First-principles data

r2SCAN+rVV10 predicts that FrZnI3 (space group Cmc21) has a nearest-neighbour Zn–I distance of 2.58 angstrom and a nearest-neighbour Fr–I distance of 3.99 angstrom.